DFT results

monoclinic Ca4BiI5 (space group C2/m, No. 12)
functional: r²SCAN+rVV10
Bi-site V_zz: 4.09 ×10²¹ V/m²
Bi-site field-gradient asymmetry parameter: 0.92
magnitude of C_Q(Bi): 41.7 MHz
highest NQR transition frequency for Bi: 6.45 MHz

tetragonal BaZnInSn2 (space group I-4m2, No. 119)
functional: r2SCAN meta-GGA
Ba-site V_zz: 1.49 ×10²¹ V/m²
Ba-site field-gradient asymmetry parameter: 0.00
magnitude of C_Q(Ba): 8.48 MHz
highest NQR transition frequency for Ba: 4.24 MHz
Zn-site V_zz: -0.91 ×10²¹ V/m²
Zn-site field-gradient asymmetry parameter: 0.00

monoclinic Sc6HfZr5 (space group C2/m, No. 12)
functional: r2SCAN meta-GGA
Hf-site V_zz: 0.93 ×10²¹ V/m²
Hf-site field-gradient asymmetry parameter: 0.01
magnitude of C_Q(Hf): 76.0 MHz
highest NQR transition frequency for Hf: 16.3 MHz

triclinic C10H5FN2 (space group P-1, No. 2)
functional: r²SCAN+rVV10
F-site V_zz: 27.0 ×10²¹ V/m²
F-site field-gradient asymmetry parameter: 0.25

monoclinic C10H14AgNO6S (space group P21, No. 4)
functional: r²SCAN+rVV10
S-site V_zz: 1.74 ×10²¹ V/m²
S-site field-gradient asymmetry parameter: 0.64
magnitude of C_Q(S): 2.91 MHz
highest NQR transition frequency for S: 1.55 MHz

rhombohedral Fr2RbVF6 (space group R-3m, No. 166)
functional: r²SCAN+U
Fr-site V_zz: 1.55 ×10²¹ V/m²
Fr-site field-gradient asymmetry parameter: 0.00
Rb-site V_zz: -0.182 ×10²¹ V/m²
Rb-site field-gradient asymmetry parameter: 0.02
magnitude of C_Q(Rb): 0.588 MHz
highest NQR transition frequency for Rb: 0.294 MHz

Ti6IrPt (space group Pm-3)
functional: r2SCAN meta-GGA
Ti-site V_zz: 5.42 ×10²¹ V/m²
Ti-site field-gradient asymmetry parameter: 0.21
magnitude of C_Q(Ti): 32.4 MHz
highest NQR transition frequency for Ti: 6.90 MHz

SrMgPd2Zn2 (space group P-3m1)
functional: r2SCAN meta-GGA
Zn-site V_zz: 4.41 ×10²¹ V/m²
Zn-site field-gradient asymmetry parameter: 0.00
magnitude of C_Q(Zn): 13.0 MHz
highest NQR transition frequency for Zn: 3.90 MHz